Computed values

In the lab, CdAs2 (I4122) shows a band gap of 1.0 eV (298 K). Within HSE06, CdAs2 (cadmium diarsenide) in I4122, tetragonal is found to have a calculated band gap of 0.93 eV.